Computed values

Compound  Space group  System  Functional  Result
SrNbO$_3$  No. 12  P-for-O substitution (4-fold site), 1 out of 18  rev-vdW-DF2  D(E) averaged from about 0.4 eV below to about 0.4 eV above E$_F$ 0.241 states/eV per atom
Ga$_2$AlAsSb$_2$  No. 44  -  PET-OMat-S+D3(BJ) (machine-learned potential)  Hill shear modulus 31.99 GPa; Hill-averaged Young's modulus 80.64 GPa; ν (Hill average) 0.260; Vickers hardness H$_V$ from an empirical formula 4.831 GPa; polycrystalline longitudinal sound velocity 4.439 km/s; polycrystalline transverse sound velocity 2.527 km/s
SrFe2As2  I4/mmm  (101) surface, 3.8 Å film  PBE  ⟨d$_{NN}$⟩ 2.529 angstrom; slab thickness between the outermost nuclei 3.432 angstrom; shortest interatomic contact 2.308 angstrom
RuIr  No. 187  -  PW91  D(E) averaged from about 0.2 eV below to about 0.2 eV above E$_F$ 0.871 states/eV per atom; average electron speed at the Fermi level 5.593 10⁵ m/s
Ta$_2$Se$_5$  No. 59  -  HSE06@PBE  theoretical band gap 1.30 eV
TaPbS$_2$  No. 194  (11$\bar{2}$0) face, 8.4 Å thick film  PBEsol  vacuum work function 3.94 eV
CdO  -  (110) film, about 14 Å thick  HSE06@PBE  theoretical direct band gap 1.018 eV
BeTe  F-43m  (110) surface, 9.9 Å film  SevenNet-l3i5 (machine-learned potential)  surface energy 0.36 J m⁻²